formula  space group  case  theory  remark  result
Cs4Ag2CuAuTe4  Imm2  -  HSE06  -  mean electron effective mass 0.09 electron masses
orthorhombic Au1 Br2 Rb3  Immm  -  r²SCAN  -  volume 42 Å³ per atom
gallium mononitride  -  +1.5% shear, axes [0001] and [11̄00]  r²SCAN  -  energy relative to the unstrained cell 0.772 meV/atom; shear stress 1.446 GPa
CsSnSb  R3m  -  PET-OMat-S+D3(BJ) (machine-learned potential)  -  volume 41 Å³ per atom
Al2B3N5  R3m  at 10 GPa  GW (G0W0 from PBEsol)  -  theoretical band gap 3.9 eV
Hg2Sn2Bi3As  C2  -  PET-OMAD-S (machine-learned potential)  -  shear modulus (Hill average) 9.54 GPa; Young's modulus (Hill average) 25.51 GPa; highest zone-centre vibration of the computed cell 201.1 cm⁻¹; Poisson's ratio (Hill average) 0.337; longitudinal speed of sound in a polycrystal 2.146 km/s; transverse speed of sound in a polycrystal 1.065 km/s
MgHgZn2Te4  I-42m  -  HSE06  -  theoretical smallest direct gap 1.805 eV
rhombohedral Ge1 Lu2 Mg1 O6  R3̄  -  PET-OMat-S (machine-learned potential)  -  shear modulus (Hill average) 78.05 GPa; Young's modulus (Hill average) 192.6 GPa; elastic constant C11 273.9 GPa; elastic constant C12 105.1 GPa; elastic constant C13 34.43 GPa; elastic constant C33 214.6 GPa
Sc2AuZnSi2  P-6m2  -  r²SCAN  -  lowest optical phonon at the zone centre (negative if imaginary) -92.60 cm⁻¹
cubic Ga1 Nb1 Ni2  Fm3̄m  lattice parameters set to VNi₂Ga values  WC  -  density of states within about 0.2 eV of the Fermi level 0.544 states/eV per atom; mean Fermi velocity 3.440 10⁵ m/s; largest spin moment on one atom 0.000 μB
HgCN2  P21/c  +3% biaxial strain in the (010) plane, other dimensions held  HSE06  -  theoretical smallest direct gap 3.449 eV
tetragonal Ag3 K4 Na1 O4  I4̄2m  -  PBEsol  doubtful  hole mass (harmonic mean over directions) 1.942 m_e